DFT results

PBEsol ΔSCF on r2SCAN+rVV10 geometries run on distorted cubic TaN(100) without adsorbates, surface Ta atom (bonded to 5 N, and to N of the adsorbate; 0.6 Å below the adsorbate-free surface's top heavy atom) beside intact adsorbed SiMe3(NHSiMe3), coverage 0.65 per nm² (remark: its lab check passed, but had no case like this; the thin slab distorts; the surface is metastable, as it has a lower form; the slab is probably too thin, so it may be 0.4 eV off; at best metastable, as a reacted form is lower) finished: Ta 4f7/2 binding energy shift relative to the substrate peak = -0.01 eV